Computed values

## Sc4PdAg3 (space group P4/mmm), (110) surface, 9.4 Å film
HSE03 results
work function Φ: 3.53 eV